Calculated properties

[LAK ΔSCF on r2SCAN geometries] a-InGaZnO4 cooled at a rate of 270 × 10¹² K/s, Ga atom (neighbours O at 1.85, 1.86 and 1.87 Å; H at 1.57 Å; nearest metal Zn at 2.63 Å; 1.57 Å from the defect) at interstitial H (charge -1; as H on metal; nearest metals Ga at 1.6 Å, Ga at 2.0 Å, In at 2.6 Å, Zn at 3.5 Å and Zn at 3.5 Å) (remark: not checked against measurements; a learned potential made the glass; usually not the lowest form at this charge; without the cell's charged background, about 0.2 eV higher per unit of positive charge): ΔBE(Ga 2p) relative to the Ga mean in the defect-free film = -0.26 eV